DFT results

PBEsol on HSE06 geometries gives interstitial H (charge +1; 5.4 Å into the GaN from the interface at the N face (000-1) of GaN; nearest its centre are H at 0.0 Å, N at 1.0 Å and Ga at 1.9 Å) in a stack of GaN(0001) with an overlayer of Al$_{2}$SiO$_{5}$ (remark: atoms' shifts narrowly missed their lab check; one small model of the interface) an initial-state shift in the 1s binding energy of one nitrogen atom caused by the defect centered 1.0 Å away of 0.72 eV, an initial-state shift in the 2p binding energy of one gallium atom caused by the defect centered 1.9 Å away of 1.27 eV, an initial-state shift in the 2p binding energy of one gallium atom caused by the defect centered 2.3 Å away of 0.36 eV, an initial-state shift in the 2p binding energy of one gallium atom caused by the defect centered 2.4 Å away of 0.38 eV, an initial-state shift in the 2p binding energy of one gallium atom caused by the defect centered 2.5 Å away of 0.37 eV and an initial-state shift in the 1s binding energy of one nitrogen atom caused by the defect centered 2.5 Å away of 0.67 eV. PBEsol on HSE06 geometries predicts that an N dangling bond (backed by three Ga) (charge 0; spin moment 1 μB; 1.0 Å into the Al0.25Ga0.75N from the interface at the N face (000-1) of Al0.25Ga0.75N; nearest its centre are N at 0.0 Å, Ga at 1.9 Å and Ga at 1.9 Å) in a stack of Si3N4 on the polar faces of Al0.25Ga0.75N (remark: atoms' shifts narrowly missed their lab check; one small model of the interface) has an initial-state shift in the 1s binding energy of one nitrogen atom caused by the defect centered 0.0 Å away of 0.13 eV, a mean defect-induced chemical shift of the gallium 2p binding energy (initial state, 3 atoms at 1.9 Å from the defect centre) of -0.17 eV, an initial-state shift in the 1s binding energy of one nitrogen atom caused by the defect centered 2.9 Å away of -0.05 eV, an initial-state shift in the 2p binding energy of one gallium atom caused by the defect centered 2.9 Å away of -0.09 eV, a mean defect-induced chemical shift of the nitrogen 1s binding energy (initial state, 2 atoms at 3.0 Å from the defect centre) of -0.06 eV and a defect-induced ΔE$_{B}$(N 1s) (initial state, one atom 3.1 Å from the defect center, lower of 2 distinct values there) of -0.07 eV. PBEsol on HSE06 geometries gives an N dangling bond (backed by two Si and one Ga) (charge 0; spin moment 1 μB; 1.1 Å into the amorphous Si3N4 from the interface at the Ga face (0001) of GaN; nearest its centre are N at 0.0 Å, Si at 1.8 Å and Si at 1.8 Å) in a stack of slab of GaN with Si$_{3}$N$_{4}$-covered polar faces (remark: atoms' shifts narrowly missed their lab check; one small model of the interface) an initial-state shift in the 1s binding energy of one nitrogen atom caused by the defect centered 0.0 Å away of 0.14 eV, a mean defect-induced chemical shift of the silicon 2p binding energy (initial state, 2 atoms at 1.8 Å from the defect centre) of -0.12 eV, an initial-state shift in the 2p binding energy of one gallium atom caused by the defect centered 2.0 Å away of -0.09 eV, an initial-state shift in the 1s binding energy of one nitrogen atom caused by the defect centered 2.5 Å away of 0.32 eV, an initial-state shift in the 1s binding energy of one nitrogen atom caused by the defect centered 2.6 Å away of 0.18 eV and an initial-state shift in the 1s binding energy of one nitrogen atom caused by the defect centered 2.7 Å away of 0.08 eV. PBEsol on HSE06 geometries gives an N dangling bond (backed by two Al and one Ga) (charge 0; spin moment 1 μB; 1.0 Å into the Al0.25Ga0.75N from the interface at the N face (000-1) of Al0.25Ga0.75N; nearest its centre are N at 0.0 Å, Al at 1.9 Å and Al at 1.9 Å) in a stack of slab of Al$_{0.25}$Ga$_{0.75}$N with SiO$_{2}$-covered polar faces (remark: atoms' shifts narrowly missed their lab check; one small model of the interface) an initial-state shift in the 1s binding energy of one nitrogen atom caused by the defect centered 0.0 Å away of 0.48 eV, a mean defect-induced chemical shift of the aluminum 2p binding energy (initial state, 2 atoms at 1.9 Å from the defect centre) of -0.08 eV, an initial-state shift in the 2p binding energy of one gallium atom caused by the defect centered 1.9 Å away of -0.03 eV, an initial-state shift in the 2p binding energy of one gallium atom caused by the defect centered 2.8 Å away of -0.02 eV, an initial-state shift in the 1s binding energy of one oxygen atom caused by the defect centered 2.9 Å away of 0.11 eV and a mean defect-induced chemical shift of the nitrogen 1s binding energy (initial state, 3 atoms at 2.9 Å from the defect centre) of 0.02 eV. PBEsol on HSE06 geometries gives an N dangling bond (backed by two Si) with added H (charge +1; spin moment 1 μB; 6.4 Å into the amorphous Si3N4 from the interface; nearest its centre are H at 0.5 Å, N at 0.5 Å and Si at 2.0 Å) in a stack of SiO$_{2}$/Si$_{3}$N$_{4}$ interface (remark: atoms' shifts narrowly missed their lab check; one small model of the interface) an initial-state shift in the 1s binding energy of one nitrogen atom caused by the defect centered 0.5 Å away of 1.47 eV, a defect-induced ΔE$_{B}$(Si 2p) (initial state, one atom 2.0 Å from the defect center, lower of 2 distinct values there) of 0.73 eV, an initial-state ΔBE(Si 2p) due to the defect (single atom, higher ΔBE of 2 site types 2.0 Å from defect center) of 0.85 eV, a defect-induced ΔE$_{B}$(N 1s) (initial state, one atom 2.4 Å from the defect center, lower of 2 distinct values there) of 0.48 eV, an initial-state ΔBE(N 1s) due to the defect (single atom, higher ΔBE of 2 site types 2.4 Å from defect center) of 1.49 eV and an initial-state shift in the 1s binding energy of one nitrogen atom caused by the defect centered 2.6 Å away of 0.84 eV.